Calculated properties

## rhombohedral CuMgSSe [No. 160]
vdW-DF-cx results
density of states within about 0.2 eV of the Fermi energy: 0.628 states/eV per atom

## orthorhombic Cu2Rh5 [No. 71]
HSE06 hybrid DFT results
density of states within about 0.2 eV of the Fermi energy: 0.775 states/eV per atom

## rhombohedral Al3Cu3Ni [No. 160]
DFT (PBEsol) results
density of states within about 0.2 eV of the Fermi energy: 0.334 states/eV per atom

## hexagonal Ti2PSb [No. 194]
HSE12s results
density of states within about 0.2 eV of the Fermi energy: 0.282 states/eV per atom

## hexagonal AuLa [No. 194]
HSE06 hybrid DFT results
density of states within about 0.2 eV of the Fermi energy: 0.814 states/eV per atom
avg. Fermi velocity v_F: 3.368 10⁵ m/s

## trigonal Ga2AlN2P [No. 156]
DFT (PBEsol) results
density of states within about 0.2 eV of the Fermi energy: 0.075 states/eV per atom

## trigonal AlK2F6 [No. 164], at 15 GPa
r2SCAN meta-GGA results
density of states within about 0.2 eV of the Fermi energy: 1.223 states/eV per atom

## cubic PtTlF3 [No. 221]
r2SCAN+rVV10 results
density of states within about 0.2 eV of the Fermi energy: 0.258 states/eV per atom

## B2 nickel monoaluminide [No. 221]
DFT (PBEsol) results
density of states within about 0.2 eV of the Fermi energy: 0.418 states/eV per atom
avg. Fermi velocity v_F: 7.283 10⁵ m/s

## trigonal Y2Ti6N [No. 164], at 4.5 GPa
mTASK results
density of states within about 0.2 eV of the Fermi energy: 0.775 states/eV per atom

## hexagonal PdCaP [No. 194], biaxial ε_∥ = -1%, (10-10) plane
r2SCAN meta-GGA results
density of states within about 0.2 eV of the Fermi energy: 0.582 states/eV per atom
ΔE vs. the undeformed cell: 1.877 meV/atom
mean in-plane stress σ_∥ (positive = tensile): -1.450 GPa

## monoclinic Mn2NbTe6 [No. 12]
HSE06 hybrid DFT results
density of states within about 0.2 eV of the Fermi energy: 0.439 states/eV per atom
spin polarization near the Fermi level: 33.99 %
largest on-site spin moment: 3.939 μ_B